First-principles data

| Crystal | System | Method | Remark | Result |
|---|---|---|---|---|
| hydrogenated amorphous silicon carbonitride (a-SiCN:H, 39 at.% H, Si36N22C28H54 cell) | reaction Si-CH3 + CH3OH → Si-OCH3 + CH4 of one molecule with one Si-CH3 bond, at one 1.86 Å bond picked as typical, with the attacked Si bonded to 3 N and 1 C, and the leaving C to 3 H and 1 Si at angles of 109°, 112° and 113° to the bond | transition-state theory on r2SCAN+rVV10 | not checked against measurements; the glass is a bond-switching model; no tunnelling or back reaction | log10 of the pre-exponential factor in s⁻¹ at 900 °C, including the zero-point contribution 11.2 |
| methyl-terminated OSG (SiCOH) with Me/Si ≈ 0.67 (Si27C18O45H54 cell) | reaction Si-O + NH3 → Si-NH2 + H-O of one molecule with one Si-O bond, at one 1.61 Å bond picked as typical, with the attacked Si bonded to 4 O, and the leaving O to 2 Si at an angle of 145° to the bond | transition-state theory on r2SCAN+rVV10 | not checked against measurements; the glass is a bond-switching model; no tunnelling or back reaction | log10 of the pre-exponential factor in s⁻¹ at 25 °C, including the zero-point contribution 12.6; lg k at 400 °C (rate constant k in s⁻¹, reactant molecule already beside the bond) -3.2; log10 per-bond rate (s⁻¹, equilibrated with 1 bar of gas, 400 °C) -6.8; log10 of the pre-exponential factor in s⁻¹ at 400 °C, including the zero-point contribution 11.7; lg k at 900 °C (rate constant k in s⁻¹, reactant molecule already beside the bond) 2.9; log10 per-bond rate (s⁻¹, equilibrated with 1 bar of gas, 900 °C) -1.5 |